We ran r²SCAN on Ba6 Nb4 O18 Sn1(0001) surface (space group R-3m, rhombohedral) and found that its surface energy is 0.65 J/m2.
When Mg4 Se5 Zn1(110) surface (space group Cmc21, orthorhombic) is calculated with r2SCAN+rVV10, the surface energy is 0.58 J/m2.
When Cu4 Hf3 Si2(11-20) surface (space group P-62m, hexagonal) is calculated with PBEsol, the surface energy is 2.33 J/m2.
When Ag2 Be1 Ge1 Se4(101) surface (space group I-4, tetragonal) is calculated with r2SCAN+rVV10, the surface energy is 0.50 J/m2.
When Al4 Sr1(112) surface (space group I4/mmm, tetragonal) is calculated with r2SCAN+rVV10, the surface energy is 0.91 J/m2.
We ran r²SCAN on B1 Fe4 Lu1(10-11) surface (space group P6/mmm, hexagonal) and found that its surface energy is 2.37 J/m2.
When Ca1 Fe1 Ge2 Mn1(001) surface (space group P4/nmm, tetragonal) is calculated with r²SCAN, the surface energy is 1.27 J/m2.
We ran r2SCAN+U on the (001) surface of K2MnV2O7 (space group P-421m) and found that its surface energy is 0.35 J/m2.
We ran r²SCAN on the (011) surface of CaIr2B2 (space group Fddd) and found that its surface energy is 1.94 J/m2.
We ran r²SCAN on Ge3 W5(112) surface (space group I4/mcm, tetragonal) and found that its surface energy is 1.59 J/m2.
When Cs1 Te3 Tm1 Zn1(150) surface (space group Cmcm, orthorhombic) is calculated with r2SCAN+rVV10, the surface energy is 0.37 J/m2.
We ran r²SCAN on Ba1 Cu1 P1(10-12) surface (space group P63/mmc, hexagonal) and found that its surface energy is 0.64 J/m2.
We ran r2SCAN+rVV10 on C14 I3 In1 O14 Re4(021) surface (space group C2/c, monoclinic) and found that its surface energy is 0.12 J/m2.
We ran r²SCAN on the (0001) surface of ScMgB (space group P-3m1) and found that its surface energy is 0.79 J/m2.
When As1 Se2(111) surface (space group C2, monoclinic) is calculated with r2SCAN+rVV10 (remark: may be polar), the surface energy is 0.39 J/m2.
We ran r2SCAN+rVV10 on Pd1 Sn1 Zr1(311) surface (space group F-43m, cubic) (remark: may be polar) and found that its surface energy is 2.12 J/m2.
When the (111) surface of Ti3Cd3O (space group Fd-3m) is calculated with r²SCAN, the surface energy is 0.82 J/m2.
When the (211) surface of Nb3Al3C (space group Fd-3m) is calculated with r²SCAN, the surface energy is 2.17 J/m2.
We ran r2SCAN+rVV10 on Na1 Te2 Tm1(0001) surface (space group R-3m, rhombohedral) and found that its surface energy is 0.49 J/m2.
We ran r²SCAN on the (110) surface of Mg3Ag2 (space group I4/mmm) and found that its surface energy is 0.90 J/m2.
We ran r²SCAN on Cu4 Fe1 Se4(213) surface (space group I-42m, tetragonal) and found that its surface energy is 0.47 J/m2.
When Al8 Cd8 P1 Sb7 Te8(2-15) surface (space group P1, triclinic) is calculated with r²SCAN, the surface energy is 0.42 J/m2.
When Mo1 Ta1(110) surface (space group Cmmm, orthorhombic) is calculated with r2SCAN+rVV10, the surface energy is 3.52 J/m2.
When the (13-3) surface of Mg2HgTe3 (space group Cc) is calculated with r2SCAN+rVV10, the surface energy is 0.40 J/m2.